Calculated properties

* Ti4ZnSbN2 (space group P-6m2): r2SCAN Bader partial charge averaged over Ti sites 1.45 e, Bader partial charge averaged over Zn sites -0.95 e, Bader partial charge averaged over Sb sites -0.97 e, Bader partial charge averaged over N sites -1.95 e